When orthorhombic Sc2GaAlN4 in Imm2 is calculated with PBEsol (remark: doubtful), the electron band mass is 0.26 m₀.